HSE06 hybrid DFT gives interstitial H in amorphous Sn-Zn oxide (Sn:Zn = 1:2) (154-atom sample no. 5, Fermi level at the conduction band minimum, against ½H2) (remark: a learned potential made the glass; not checked against measurements) a minimum formation energy among the sites for charge +1 of -1.04 eV and a lowest formation energy over sites at charge -1, considering only hydride configurations at -1 of 0.46 eV.

r2SCAN meta-GGA gives interstitial hydrogen in amorphous indium aluminum zinc oxide (In:Al:Zn = 3:1:2) (N = 154 atoms, sample 3, E_F − E_CBM = 0, with respect to ½H2) (remark: a learned potential made the glass; not checked against measurements) a minimum formation energy among the sites for charge +1 of -1.37 eV and a lowest formation energy over sites at charge -1, considering only hydride configurations at -1 of 0.83 eV.

DD-PBE0 predicts that interstitial H in amorphous Sn-Zn oxide (Sn:Zn = 1:1) (155-atom sample no. 5, Fermi level at the conduction band minimum, against ½H2) (remark: a learned potential made the glass; not checked against measurements) has a minimum formation energy among the sites for charge +1 of -0.79 eV and a lowest formation energy over sites at charge -1, considering only hydride configurations at -1 of 0.43 eV.

r2SCAN meta-GGA gives H interstitial in amorphous In-Si-O (In:Si = 5:1) (N = 155 atoms, sample 3, E_F − E_CBM = 0, with respect to ½H2) (remark: a learned potential made the glass; not checked against measurements; includes a lasting rearrangement of the glass) an E_form at the most stable site (OH beside 2 trapped e⁻, q = -1) of -0.27 eV.

HSE06 (relaxed in HSE06) predicts that interstitial H in amorphous SnO2 (156-atom sample no. 1, Fermi level at the conduction band minimum, against ½H2) (remark: a learned potential made the glass; not checked against measurements; includes a lasting rearrangement of the glass) has an E_form at the most stable site (OH beside 2 trapped e⁻, q = -1) of -0.73 eV.

HISS gives interstitial hydrogen in amorphous indium gallium tin oxide (In:Ga:Sn = 4:1:1) (N = 155 atoms, sample 3, E_F − E_CBM = 0, with respect to ½H2) (remark: a learned potential made the glass; not checked against measurements; includes a lasting rearrangement of the glass) an E_form at the most stable site (OH beside 2 trapped e⁻, q = -1) of -0.50 eV.

HSE06 (relaxed in HSE06) gives interstitial H in amorphous In-Ti oxide (In:Ti = 5:1) (155-atom sample no. 6, Fermi level at the conduction band minimum, against ½H2) (remark: a learned potential made the glass; not checked against measurements; includes a lasting rearrangement of the glass) an E_form at the most stable site (OH beside 2 trapped e⁻, q = -1) of -0.17 eV.

DD-PBE0 predicts that interstitial hydrogen in amorphous indium hafnium zinc oxide (In:Hf:Zn = 3:1:2) (N = 145 atoms, sample 6, E_F − E_CBM = 0, with respect to ½H2) (remark: a learned potential made the glass; not checked against measurements; includes a lasting rearrangement of the glass) has an E_form at the most stable site (OH beside 2 trapped e⁻, q = -1) of -1.16 eV.

HISS predicts that V_O defect in amorphous In-Ga-Zn oxide, In/Ga/Zn = 1/1/2 (N = 162 atoms, sample 6, E_F − E_CBM = 0, with respect to ½O2) (remark: a learned potential made the glass; not checked against measurements) has a minimum formation energy among the sites for charge +2 of 3.37 eV.

DD-PBE0 gives interstitial H in amorphous In-Sn-Zn oxide (In:Sn:Zn = 4:1:1) (150-atom sample no. 4, Fermi level at the conduction band minimum, against ½H2) (remark: a learned potential made the glass; not checked against measurements; includes a lasting rearrangement of the glass) an E_form at the most stable site (OH beside 2 trapped e⁻, q = -1) of 0.23 eV.

DD-PBE0 predicts that interstitial H in amorphous In-Ga-Sn-Zn oxide (In:Ga:Sn:Zn = 2:1:1:2) (145-atom sample no. 2, Fermi level at the conduction band minimum, against ½H2) (remark: a learned potential made the glass; not checked against measurements) has a minimum formation energy among the sites for charge +1 of -0.76 eV, a lowest formation energy over sites at charge -1, considering only hydride configurations at -1 of 1.05 eV and an E_form at the most stable site (OH beside 2 trapped e⁻, q = -1) of 0.11 eV.

r2SCAN meta-GGA predicts that H interstitial in amorphous In-Mg-O (In:Mg = 5:1) (N = 145 atoms, sample 6, E_F − E_CBM = 0, with respect to ½H2) (remark: a learned potential made the glass; not checked against measurements; the trap may ionise in a larger cell) has an E_form at the most stable site (OH beside 2 trapped e⁻, q = -1) of 0.59 eV.

HSE06 hybrid DFT predicts that V_O defect in amorphous In-Ga-Zn oxide, In/Ga/Zn = 2/1/2 (N = 161 atoms, sample 1, E_F − E_CBM = 0, with respect to ½O2) (remark: a learned potential made the glass; not checked against measurements) has a minimum formation energy among the sites for charge +2 of 1.29 eV.

HSE06 (relaxed in HSE06) predicts that H interstitial in amorphous In-Ge-O (In:Ge = 5:1) (N = 155 atoms, sample 2, E_F − E_CBM = 0, with respect to ½H2) (remark: a learned potential made the glass; not checked against measurements; corrected for the glass's own relaxation) has a minimum formation energy among the sites for charge +1 of -1.84 eV.